Calculations on SiH2Br2/C54-TiSi2(131) (Si/Ti-terminated, axis convention a < b < c) with rev-vdW-DF2 (remark: an adsorbate has partly split; some starts fell apart, so it may be short-lived) yield a zero-point energy change on adsorption (ΔZPE) of -0.03 eV, an adsorbate net charge from Bader charge analysis of -0.99 e, an adsorbate-induced work function change, one adsorbate per 1.11 nm² of 0.20 eV and a highest harmonic wavenumber of the adsorbate of 2132 cm⁻¹.
With ωB97M-V without VV10//ωB97X-D3(BJ), we obtain for gaseous H2O2 (name: hydrogen peroxide) a permanent dipole moment of 1.74 D and an isotropic static electronic polarizability of 2.20 Å3.
With HSE06 hybrid DFT, we obtain for interstitial N in α-quartz SiO2 in P3221 (net spin 0 μB at charge -1 and 1 μB at charge -2, in a metastable form at charge -1) (remark: a lower electronic state was found; one charge is never the lowest (negative U); one vibration describes it poorly; such values missed their lab check) a Huang–Rhys S of the final charge state -1 after a vertical transition at the geometry of charge state -2 of 110, an accepting-mode phonon energy ħΩ for charge state -1, along the -1/-2 configuration coordinate of 26 meV, an accepting-mode phonon energy ħΩ for charge state -2, along the -1/-2 configuration coordinate of 39 meV and a free-to-bound emission linewidth at 0 K (hole capture in charge state -2) of 0.70 eV.
With ωB97X-D3(BJ), we obtain for the saddle point of the gas-phase MoO2Br2 + SiH(OSiH3)3 → MoH(O)2Br + SiBr(OSiH3)3 reaction (singlet path; second reactant: a molecular model of a hydride; surface modeled: silica) a r(Si–Br) for the bond being formed of 2.63 Å and a Mayer bond order of the incipient Si···Br bond of 0.46.
Calculations on the Al_i defect in α-Al2O3 in R-3c, rhombohedral (charge 0, spin 1/2, about C3 symmetry, nucleus: O with 3 Al at 1.75 to 1.80 Å, 2.94 Å from the atom with the most spin, mean of 3 alike) with r2SCAN on HSE06 geometries (remark: the state is in doubt; in a test radical the isotropic part was over 25% off the all-electron value) yield an isotropic hyperfine interaction with the oxygen-17 nucleus of -44.3 MHz and an axial component of the ¹⁷O hyperfine tensor, (A∥ − A_iso)/2 of -7.20 MHz.
Calculations on an O atom (bonded to 1 In, 1 Ga and 2 Zn; 3.44 Å from the defect) at an O vacancy (charge +2; the missing O was bonded to 2 Ga and 1 Zn; nearest metals Ga at 1.9 Å, Zn at 1.9 Å, Ga at 2.0 Å, Zn at 3.2 Å and Zn at 3.3 Å) in amorphous phase of InGaZnO4 (3 K/ps quench) with LAK on r2SCAN geometries (remark: such values missed their lab check; a learned potential made the glass) yield a ¹⁷O C_Q of 2.48 MHz.
With PBEsol ΔSCF on r2SCAN+rVV10 geometries, we obtain for an N atom (bonded to 2 C and Si) of intact adsorbed SiH2(NMe2)2 on pristine NiAl(110) (coverage 1.08 per nm²) (remark: not checked against measurements; the hole is probably overscreened in this small cell) a core-level N 1s binding-energy shift (relative to N bonded to 2 C and Si in gaseous SiH2(NMe2)2, after adding the adsorbate-free surface's work function) of -0.34 eV.
With rev-vdW-DF2//r2SCAN+rVV10, we obtain for Ti(OMe)4 adsorbed on amorphous HfO2 with 6.7 OH per nm² (coverage 0.84 per nm², intact) (remark: not checked against measurements; one small patch, and a learned potential made the glass; counts from the monomer, though the vapour can be largely dimers; a bond of the surface opens) an adsorption energy, negative when adsorption is favourable of -1.98 eV.
With G₀W₀@r2SCAN + r2SCAN relaxation energies, we obtain for the Ba_Al defect in B3 AlAs (remark: not converged with the cell's size; not checked against measurements) a (+/0) charge transition level above the VBM of 0.84 eV and a (0/-) charge transition level above the VBM of 1.33 eV.
With r2SCAN+rVV10//rev-vdW-DF2, we obtain for BN on the Co/Si-terminated (100) surface of CoSi (remark: the same calculation in rev-vdW-DF2 missed its lab check; the slab's lower magnetic state isn't used) a formation energy w.r.t. BH3(g) + NH3(g) + H2(g) of -0.46 eV.
With scalar-relativistic ωB97M-V, we obtain for a single gas-phase pair of neutral P and Ta atoms (lowest electronic state found, head-on collision, by centre-of-mass energy) (remark: not checked against measurements) an apsis of the collision at 1000 eV of 0.569 Å and an apsis of the collision at 3000 eV of 0.4003 Å.
With ωB97M(2) with measured sublimation enthalpies, we obtain for the reaction WF6(g) + 3/2 SiH2I2(g) → W(s) + 3/2 SiF4(g) + 3 HI(g) (remark: the same calculation in ωB97M-V missed its lab check) a reaction enthalpy at 298 K of -3.84 eV.
Calculations on a Hf atom (bonded to 5 O at 1.97 to 2.29 Å and 1 F at 2.10 Å; bonded to the added F; 3.0 Å into the monoclinic HfO2(010) from the electrode's outer plane) at interstitial F (2.6 Å into the monoclinic HfO2(010) from the electrode's outer plane) in a stack of monoclinic HfO2(010) between TiN(001) electrodes with 3.7 more O per nm² with r2SCAN ΔSCF (remark: atoms' shifts narrowly missed their lab check; one small model of the interface; includes a wider rearrangement of the stack; the oxide's binding energies are probably too high) yield an EB^F(Hf 4f, solid) − EB^V(Hf 4f, HfF4 gas) of -8.37 eV.
With a collision-limit estimate on ωB97M-V//PBE0-D3(BJ), we obtain for the gas-phase reaction Zr(NH2)4 → Zr(NH2)3 + NH2 (remark: not checked against measurements) a log10 of the upper limit to the high-pressure-limit rate constant (s⁻¹) at 200 °C of -28.2, a log10 of the upper limit to the high-pressure-limit rate constant (s⁻¹) at 300 °C of -20.2 and a log10 of the upper limit to the high-pressure-limit rate constant (s⁻¹) at 400 °C of -14.6.
With PBE0-D3(BJ)//ωB97X-D3(BJ), we obtain for the gas-phase dissociative ionization e⁻ + CuI → Cu + I⁺ + 2 e⁻ (remark: not checked against measurements; includes a large, rough spin-orbit shift) a 0 K thermochemical threshold energy of 13.11 eV.
Calculations on MoO2Cl2 adsorbed on a full inhibitor layer of bis(dimethylamino)dimethylsilane (bound by SiMe2(NMe2)2 → SiC6H17N2* + ½ H2; 1.2 per nm²), less one molecule per cell, on bare Pt(111) surface (1.67 nm² cell) with transition-state theory on optB88-vdW//r2SCAN+rVV10 (remark: not checked against measurements; with estimated vibrations) yield an Arrhenius Ea for molecular desorption at 400 °C of 1.02 eV, a log10 of the rate coefficient for molecular desorption in s⁻¹ at 250 °C of 7.5, a log10 of the rate coefficient for molecular desorption in s⁻¹ at 400 °C of 9.7 and a log10 of the rate coefficient for molecular desorption in s⁻¹ at 550 °C of 11.1.
Calculations on Gd,F-codoped monoclinic Hf0.5Zr0.5O2 (P21/c) with Gd on 6.25% of cation sites and F on 3.12% of anion sites (stress-free, one quasi-random Hf15Zr15Gd2O62F2 cell) with HSE06 hybrid DFT (remark: not checked against measurements; 4f levels left out) yield a calculated VBM–CBM gap (counting any defect levels) of 5.5 eV.
Calculations on the band of the bend of NH bonded to Mo and N (the lower in wavenumber of 2 such; one mode per cell) at the reacting site after the step N-MoF5* + N2H4 → N-MoF4(NHNH2)* + HF (earlier: MoF6 binds at N-H and loses F as HF; one surface proton had also moved) on β-Si3N4(0001) with surface densities of 6.0 nm⁻² for NH2 and 6.0 nm⁻² for NH (1.5 nm² cell) with DFT (PBEsol) (remark: not checked against measurements; the product may have lower forms; less sure, as it couples to atoms that were held) yield an IR band intensity per simulation cell (electric field along the surface normal) of 1.7 km/mol.
With optB88-vdW//rev-vdW-DF2, we obtain for surface decomposition of SiIN(CH3)2* to SiN(CH3)2* + I* on the Si termination of NbSi2(10-12) (remark: not checked against measurements) a ΔrE for separately adsorbed species of -0.41 eV.
With r2SCAN meta-GGA, we obtain for a Zn atom (bonded to 4 O; 3.77 Å from the defect) at an O vacancy holding one H (charge -1; as H on metal; the missing O was bonded to 2 In and 1 Ga; nearest metals Ga at 1.8 Å, In at 1.8 Å, In at 2.0 Å, Ga at 3.2 Å and Ga at 3.2 Å) in non-crystalline In–Ga–Zn oxide with [In]:[Ga]:[Zn] = 1:3:2 (remark: such values missed their lab check; a learned potential made the glass; it may ionize in a larger cell; metals trap two of the electrons, and in HSE06 such forms are almost never as stable as charge +1) a nuclear quadrupole coupling constant C_Q of ⁶⁷Zn of 21.1 MHz and a η (EFG) of 0.47.
With harmonic transition-state theory on rev-vdW-DF2, we obtain for the elementary step MoF6* + H* ⟶ MoF5* + HF* on H-precovered Mo(321) at 10.8 H per nm² (1.11 nm² cell) (remark: this method missed its lab check on clean surfaces' barriers; an adsorbed state may be short-lived; a ligand has nearly left the adsorbed molecule; the barrier may be too low, as DFT didn't follow the whole path; only an estimate, as no saddle converged; may be too fast, as any rise to the separated fragments isn't counted) a log10 of the forward rate constant in s⁻¹ at 200 °C, per site at unit coverages of -2.0, a log10 of the forward rate constant in s⁻¹ at 300 °C, per site at unit coverages of 0.8 and a log10 of the forward rate constant in s⁻¹ at 400 °C, per site at unit coverages of 2.8.
Calculations on dissociation of adsorbed CCCC into 2 adsorbed C2 on Ru(10-15) with harmonic transition-state theory on r2SCAN+rVV10//rev-vdW-DF2 (remark: the same calculation in rev-vdW-DF2 missed its lab check on barriers) yield a log10 k_fwd (s⁻¹) at 200 °C of 8.4, a log10 k_fwd (s⁻¹) at 300 °C of 9.3, a log10 k_fwd (s⁻¹) at 400 °C of 9.9 and a log10 kb (s⁻¹ per site, unit coverages) at 300 °C of -3.0.
With r2SCAN+rVV10, we obtain for Cu self-diffusion along the coherent interface of Cu(111) with two sheets of h-BN (matched at 1:1 surface cells, rotated by 0°, BN strained by 0.7% and 0.7%) (remark: the same calculation in r2SCAN missed its lab check; an idealized interface) an activation energy for Cu vacancy migration along [-101] of 0.61 eV, an activation energy for Cu vacancy migration along [1-21] of 0.61 eV, a migration energy of the Cu self-interstitial atom (SIA) in the [-101] direction of 0.18 eV and a migration energy of the Cu self-interstitial atom (SIA) in the [1-21] direction of 0.18 eV.
Calculations on an O atom (in C2HF3O2; bonded to C, and to Si of the surface) of reacted CF3COOH (inserted into a surface Si-Si bond) on OH/H-terminated Si(100)-(2×1) (one of each per dimer, all OH on the same side of the dimer row) (coverage 0.85 per nm²) with r2SCAN ΔSCF on r2SCAN+rVV10 geometries (remark: other products may be lower) yield an O 1s binding energy (referenced to the vacuum level of the adsorbate-free surface, calibrated to one measured line) of 536.58 eV.
Calculations on the gas-phase ion-pair formation e⁻ + ZrF4(SMe2) → ZrF3(SMe2)⁺ + F⁻ + e⁻ with r2SCAN-D4//ωB97X-D3(BJ) (remark: not checked against measurements) yield a 0 K thermochemical threshold energy of 9.23 eV.
Calculations on an O atom (bonded to 2 In and 1 Zn; 3.83 Å from the defect) at interstitial H (charge -1; as H on metal; nearest metals Zn at 1.7 Å, In at 2.0 Å, In at 2.6 Å, Zn at 3.0 Å and Ga at 3.1 Å) in amorphous In-Ga-Zn oxide (In:Ga:Zn = 5:1:6) with r2SCAN meta-GGA (remark: not checked against measurements; a learned potential made the glass; usually not the lowest form at this charge; without the cell's charged background, about 0.2 eV higher per unit of positive charge; with the core hole its sign may differ) yield an O 1s binding energy shift without final-state effects, relative to the O average in the defect-free film of -0.42 eV and an O 1s BE shift (initial state only, same atom, defective minus pristine) of -0.05 eV.
With DFT (PBEsol), we obtain for the Cu/TaN/Cu via interface, fcc Cu(111) on both sides, with 3 atomic planes of Ta-terminated rock-salt TaN(111) (listed from the bottom up, matched at 13:9:13 surface cells, strained by up to 1.5%, each crystal's close-packed rows turned from the last one's by 14° then 14°, the two leads twinned) (remark: the same calculation in r2SCAN missed its lab check; an idealized interface) a work of adhesion between the TaN and the upper Cu of 4.20 J/m^2.
Calculations on Si2H6(ads) on TiN(111) with NH termination, one NH on every next nitrogen lattice site (coverage 1.08 per nm², intact) with r2SCAN+rVV10 (remark: an idealized termination) yield a ΔΦ of 0.09 eV.
Calculations on a rutile (001) TiO2/GeO2 SL (5 and 1 cation planes in turn, stress-free, space group C2/m, the ideal rutile cell's axes a ≤ b, single domain at 0 K and fixed strain) with DFT-LDA (remark: the same calculation in r2SCAN+rVV10 missed its lab check; undoped rutile TiO2 comes out much too soft) yield a static relative permittivity εr (lowest principal value) of 110, an intermediate principal static dielectric constant of 130 and a largest principal zero-frequency dielectric constant of 156.
With DFT-LDA, we obtain for the rock-salt polymorph of MgO ((001) film at -1% biaxial strain, space group I4/mmm, pseudocubic axes a ≤ b) (remark: the same calculation in PBEsol on the r2SCAN+rVV10 structure missed its lab check) an a-axis high-frequency permittivity ε∞ of 3.08, an ε∞ (E ∥ b) of 3.08 and an electronic (ion-clamped) permittivity along c of 3.12.
With PBE0-D3(BJ), we obtain for the gas-phase reaction SiF3(StBu) → SiF3(SH) + Me2C=CH2 (remark: not checked against measurements) a ΔH_rxn at 298 K of 86.3 kJ/mol and a ΔS_rxn at 298 K and 1 bar of 186 J/(mol K).
With PBE0-D3(BJ)/SMD//B3LYP-D4 with no outer waters, we obtain for the aqueous conversion of [Co(C2H4O7P2)(H2O)3]⁻ (octahedral, quintet, ligand bound by 1 alcohol O and 2 phosphoryl O, protonated at phosphoryl O) to [Co(C2H4O7P2)(H2O)4]⁻ (octahedral, singlet, ligand bound by 2 phosphoryl O, protonated at alcohol O) (balanced by liquid water; ligand, in any protonation state: 1-hydroxyethane-1,1-diphosphonate) (remark: not checked against measurements; a ligand is largely a radical, so the oxidation state is only formal) a standard Gibbs energy difference (products − reactants) at 25 °C of 62.5 kJ/mol.